Relaxed structures from a DFT study of the step SiMe2(NMe2)2 → SiMe2(NMe2)* + NMe2* on bare monoclinic HfO2(-111)

They can include metastable forms, forms that only their symmetry keeps from distorting, and reference structures, such as a clean host or a free molecule. Many lattices were held, and may come from another functional. Learned potentials proposed many of the starting structures, and made any amorphous part.

A slab (6 C, 18 H, 36 Hf, 2 N, 72 O and 1 Si atoms), relaxed in r2SCAN+rVV10 with the first 36 atoms held:
135
Lattice="11.8704 0 0 -4.9449 11.0328 0 0 0 22" pbc="T T F"
O 7.925 3.174 4.75
O 2.319 6.852 4.75
O -3.286 10.529 4.75
O 10.59 0.415 5.198
O 4.985 4.093 5.198
O -0.62 7.771 5.198
O 4.385 0.5 5.303
O -1.22 4.177 5.303
O 5.045 7.855 5.303
O 8.164 0.628 5.699
Hf 9.442 2.306 5.654
O 2.559 4.306 5.699
Hf 3.837 5.984 5.654
O -3.046 7.983 5.699
Hf -1.768 9.662 5.654
O 1.771 1.988 5.886
Hf 3.791 2.556 5.91
O 8.036 5.665 5.886
Hf -1.815 6.234 5.91
O 2.431 9.343 5.886
Hf 4.451 9.911 5.91
Hf 6.25 0.095 6.195
Hf 0.579 0.316 6.175
Hf 0.645 3.773 6.195
Hf 6.844 3.994 6.175
Hf 6.91 7.45 6.195
Hf 1.239 7.671 6.175
O 5.826 2.099 6.693
O 0.221 5.776 6.693
O 6.486 9.454 6.693
O -0.571 2.208 6.904
O 5.695 5.886 6.904
O 0.089 9.564 6.904
O 8.513 3.061 7.242
O 2.908 6.738 7.242
O -2.697 10.416 7.242
O 3.739 2.869 7.882
O -1.864 6.584 7.876
O 4.384 10.255 7.887
O 1.032 3.856 8.242
O 6.641 0.176 8.263
O 7.292 7.536 8.252
O 0.229 0.268 8.475
O 6.493 3.931 8.486
O 0.895 7.634 8.483
Hf 5.508 2.01 8.78
Hf -0.121 5.707 8.772
Hf 6.11 9.402 8.822
O -1.393 4.118 8.932
O 4.872 7.77 8.942
O 4.218 0.43 8.978
Hf -0.288 2.243 9.012
Hf 5.986 5.92 9.011
Hf 0.373 9.619 9.052
Hf 8.537 3.539 9.244
Hf 2.937 7.195 9.22
Hf -2.678 10.887 9.238
O 9.645 1.692 9.327
O 4.032 5.34 9.303
O -1.568 9.035 9.324
Hf 2.769 3.749 9.476
Hf -2.846 7.44 9.478
Hf 8.44 0.069 9.56
O 1.751 1.834 9.796
O 8.031 5.525 9.772
O 2.425 9.188 9.817
O 1.609 5.596 10.009
O -3.981 9.286 10.022
O 7.229 1.905 10.051
O 4.525 2.884 10.386
O -1.087 6.575 10.379
O 5.159 10.223 10.412
O -0.277 2.75 11.012
O 6 6.355 11.023
O 0.4 10.045 11.102
O 3.204 7.225 11.327
O 8.793 3.606 11.356
O -2.369 10.926 11.377
O 2.423 3.698 11.553
O -3.182 7.356 11.571
O 3.091 11.027 11.683
Hf 2.16 9.064 11.956
Hf 1.359 1.8 12.053
Hf 7.596 2.01 12.094
Hf 7.676 5.457 12.074
Hf 1.989 5.677 12.062
Hf -3.638 9.358 12.065
Hf 4.454 3.243 12.341
Hf -1.14 6.916 12.338
O 0.229 0.115 12.37
O 6.467 3.781 12.394
O 0.892 7.493 12.405
Hf -1.227 3.504 12.597
O 0.084 5.184 12.574
Hf 5.086 7.133 12.611
O 6.36 8.789 12.565
Hf -0.652 10.889 12.638
O 5.672 1.453 12.661
Hf 5.126 10.582 12.715
O 3.227 1.715 12.998
O 9.445 1.739 12.998
O 3.852 5.273 12.97
O 3.886 8.902 13.044
O -1.724 8.958 12.958
O -2.335 5.381 13.066
O 0.323 2.654 13.495
O 6.598 6.257 13.522
O 1.105 9.919 13.578
N 5.337 10.52 14.783
H 11.015 1.46 14.944
H 4.714 8.541 15.147
N -0.687 10.98 15.107
H 4.942 1.953 15.214
Si 0.941 10.204 15.173
H -1.777 9.172 15.339
H 7.078 1.341 15.371
H -2.759 10.646 15.351
H 3.204 1.736 15.481
H 3.211 10.991 15.524
C 10.864 0.571 15.551
C 5.304 9.336 15.61
C 4.191 1.311 15.674
H 0.246 7.877 15.695
C -1.808 10.205 15.678
C 7.165 0.343 15.808
H 6.313 8.935 15.814
H -0.02 0.29 15.963
H 1.928 8.196 16.132
C 0.918 8.619 16.136
H 10.23 0.831 16.419
H 4.846 9.549 16.593
H 4.366 1.292 16.758
H -1.789 10.235 16.775
H 7.131 0.452 16.897
H 0.627 8.765 17.181

A slab (6 C, 18 H, 36 Hf, 2 N, 72 O and 1 Si atoms), relaxed in rev-vdW-DF2 with the first 36 atoms held:
135
Lattice="11.8704 0 0 -4.9449 11.0328 0 0 0 22" pbc="T T F"
O 7.925 3.174 4.75
O 2.319 6.852 4.75
O -3.286 10.529 4.75
O 10.59 0.415 5.198
O 4.985 4.093 5.198
O -0.62 7.771 5.198
O 4.385 0.5 5.303
O -1.22 4.177 5.303
O 5.045 7.855 5.303
O 8.164 0.628 5.699
Hf 9.442 2.306 5.654
O 2.559 4.306 5.699
Hf 3.837 5.984 5.654
O -3.046 7.983 5.699
Hf -1.768 9.662 5.654
O 1.771 1.988 5.886
Hf 3.791 2.556 5.91
O 8.036 5.665 5.886
Hf -1.815 6.234 5.91
O 2.431 9.343 5.886
Hf 4.451 9.911 5.91
Hf 6.25 0.095 6.195
Hf 0.579 0.316 6.175
Hf 0.645 3.773 6.195
Hf 6.844 3.994 6.175
Hf 6.91 7.45 6.195
Hf 1.239 7.671 6.175
O 5.826 2.099 6.693
O 0.221 5.776 6.693
O 6.486 9.454 6.693
O -0.571 2.208 6.904
O 5.695 5.886 6.904
O 0.089 9.564 6.904
O 8.513 3.061 7.242
O 2.908 6.738 7.242
O -2.697 10.416 7.242
O 3.735 2.869 7.895
O -1.868 6.584 7.89
O 4.378 10.254 7.9
O 6.644 0.178 8.275
O 1.035 3.86 8.254
O 7.295 7.539 8.263
O 0.227 0.265 8.491
O 6.491 3.928 8.503
O 0.892 7.632 8.5
Hf 5.507 2.008 8.794
Hf -0.123 5.706 8.786
Hf 6.107 9.401 8.837
O -1.399 4.116 8.947
O 4.212 0.427 8.994
Hf -0.286 2.247 9.031
Hf 5.988 5.923 9.03
O 4.866 7.766 8.955
Hf 0.376 9.622 9.075
Hf 2.929 7.188 9.239
O 9.644 1.688 9.345
Hf 8.529 3.53 9.265
O 4.032 5.337 9.324
O -1.569 9.031 9.345
Hf -2.685 10.88 9.258
Hf 2.768 3.743 9.505
Hf -2.847 7.434 9.507
Hf 8.442 0.061 9.591
O 1.746 1.831 9.823
O 8.027 5.522 9.799
O 2.419 9.185 9.847
O 1.602 5.588 10.045
O 7.223 1.894 10.086
O -3.988 9.278 10.058
O 4.525 2.873 10.422
O -1.085 6.566 10.416
O 5.16 10.21 10.443
O -0.286 2.747 11.049
O 5.994 6.357 11.059
O 0.392 10.044 11.142
O 8.795 3.601 11.389
O 3.205 7.225 11.36
O -2.371 10.927 11.412
O 2.42 3.69 11.594
O -3.185 7.349 11.611
O 3.093 11.019 11.731
Hf 2.155 9.062 12.002
Hf 1.353 1.792 12.097
Hf 7.592 2.004 12.139
Hf 7.673 5.452 12.119
Hf 1.986 5.674 12.108
Hf -3.642 9.355 12.109
O 0.219 0.109 12.426
Hf 4.446 3.233 12.389
O 6.461 3.777 12.439
Hf -1.147 6.91 12.386
O 0.885 7.491 12.459
O 0.081 5.178 12.636
O 6.356 8.783 12.632
O 5.669 1.448 12.726
Hf -1.234 3.496 12.651
Hf 5.079 7.122 12.664
Hf -0.658 10.88 12.701
Hf 5.118 10.574 12.791
O 3.842 5.268 13.033
O -1.736 8.954 13.021
O 3.218 1.706 13.066
O 9.434 1.735 13.07
O -2.343 5.374 13.131
O 3.875 8.891 13.117
O 0.322 2.644 13.553
O 6.595 6.244 13.581
O 1.102 9.915 13.639
N 5.339 10.514 14.867
H 11.017 1.466 15.032
H 4.696 8.529 15.231
N -0.696 10.963 15.198
H 4.934 1.948 15.319
Si 0.951 10.196 15.252
H 7.065 1.363 15.448
H -1.782 9.138 15.415
H -2.772 10.62 15.482
C 10.881 0.562 15.636
H 3.181 1.725 15.568
H 3.23 11.017 15.584
C 5.305 9.322 15.693
C 4.173 1.296 15.772
H 0.27 7.848 15.778
C -1.807 10.172 15.779
C 7.175 0.355 15.881
H 6.321 8.907 15.882
H 0.015 0.278 16.026
H 1.972 8.174 16.191
C 0.952 8.596 16.213
H 10.26 0.812 16.527
H 4.86 9.538 16.69
H 4.337 1.274 16.866
H -1.762 10.177 16.885
H 7.145 0.455 16.979
H 0.675 8.742 17.27

A slab (6 C, 18 H, 36 Hf, 2 N, 72 O and 1 Si atoms), relaxed in PBEsol with the first 36 atoms held:
135
Lattice="11.8704 0 0 -4.9449 11.0328 0 0 0 22" pbc="T T F"
O 7.925 3.174 4.75
O 2.319 6.852 4.75
O -3.286 10.529 4.75
O 10.59 0.415 5.198
O 4.985 4.093 5.198
O -0.62 7.771 5.198
O 4.385 0.5 5.303
O -1.22 4.177 5.303
O 5.045 7.855 5.303
O 8.164 0.628 5.699
Hf 9.442 2.306 5.654
O 2.559 4.306 5.699
Hf 3.837 5.984 5.654
O -3.046 7.983 5.699
Hf -1.768 9.662 5.654
O 1.771 1.988 5.886
Hf 3.791 2.556 5.91
O 8.036 5.665 5.886
Hf -1.815 6.234 5.91
O 2.431 9.343 5.886
Hf 4.451 9.911 5.91
Hf 6.25 0.095 6.195
Hf 0.579 0.316 6.175
Hf 0.645 3.773 6.195
Hf 6.844 3.994 6.175
Hf 6.91 7.45 6.195
Hf 1.239 7.671 6.175
O 5.826 2.099 6.693
O 0.221 5.776 6.693
O 6.486 9.454 6.693
O -0.571 2.208 6.904
O 5.695 5.886 6.904
O 0.089 9.564 6.904
O 8.513 3.061 7.242
O 2.908 6.738 7.242
O -2.697 10.416 7.242
O 3.738 2.865 7.883
O -1.866 6.58 7.877
O 4.381 10.252 7.887
O 1.029 3.858 8.241
O 6.638 0.177 8.262
O 7.289 7.538 8.251
O 0.23 0.266 8.472
O 6.494 3.929 8.483
O 0.895 7.632 8.482
Hf 5.505 2.005 8.774
Hf -0.125 5.702 8.767
Hf 6.106 9.397 8.816
O -1.397 4.115 8.932
O 4.866 7.767 8.94
O 4.214 0.427 8.98
Hf -0.285 2.245 9.01
Hf 5.987 5.922 9.008
Hf 0.375 9.623 9.056
Hf 8.531 3.534 9.245
Hf 2.929 7.192 9.222
Hf -2.684 10.883 9.24
O 9.645 1.692 9.328
O 4.032 5.341 9.306
O -1.568 9.035 9.326
Hf 2.769 3.75 9.481
Hf -2.846 7.442 9.483
Hf 8.443 0.068 9.566
O 1.744 1.833 9.799
O 8.026 5.524 9.774
O 2.417 9.188 9.821
O 1.609 5.59 10.01
O -3.982 9.283 10.023
O 7.23 1.9 10.05
O 4.521 2.883 10.382
O -1.089 6.573 10.376
O 5.157 10.22 10.408
O -0.278 2.753 11.011
O 6.002 6.366 11.019
O 0.396 10.048 11.111
O 3.198 7.228 11.33
O 8.786 3.606 11.357
O -2.376 10.93 11.384
O 2.419 3.692 11.555
O -3.182 7.354 11.572
O 3.091 11.024 11.687
Hf 2.153 9.061 11.96
Hf 1.354 1.792 12.052
Hf 7.595 2.01 12.093
Hf 7.674 5.452 12.066
Hf 1.989 5.676 12.06
Hf -3.637 9.358 12.067
Hf 4.449 3.238 12.337
Hf -1.143 6.911 12.335
O 0.222 0.109 12.38
O 6.462 3.778 12.388
O 0.886 7.489 12.403
Hf -1.23 3.501 12.596
O 0.084 5.185 12.591
Hf 5.088 7.128 12.609
O 6.36 8.787 12.577
O 5.669 1.455 12.673
Hf 5.118 10.577 12.719
Hf -0.654 10.888 12.654
O 3.224 1.713 13.002
O 9.443 1.741 12.995
O 3.85 5.269 12.963
O 3.887 8.9 13.044
O -1.733 8.957 12.965
O -2.336 5.378 13.059
O 0.315 2.645 13.496
O 6.593 6.244 13.518
O 1.096 9.909 13.588
N 5.296 10.523 14.791
H 11.113 1.423 14.903
N -0.685 10.992 15.128
H 4.561 8.584 15.173
Si 0.956 10.224 15.194
H 4.963 1.961 15.253
H -1.783 9.18 15.309
H 8.183 0.037 15.433
H 7.038 1.402 15.413
C 10.877 0.555 15.538
H 3.202 1.756 15.475
H -2.751 10.673 15.463
C 5.176 9.368 15.645
C 4.188 1.316 15.695
C -1.781 10.201 15.713
C 7.188 0.38 15.797
H 0.25 7.902 15.796
H 6.165 8.925 15.902
H -0.032 0.213 15.991
H 1.949 8.234 16.228
C 0.933 8.663 16.208
H 10.238 0.89 16.389
H 4.691 9.632 16.614
H 4.334 1.297 16.793
H -1.706 10.166 16.818
H 7.213 0.434 16.898
H 0.637 8.861 17.252
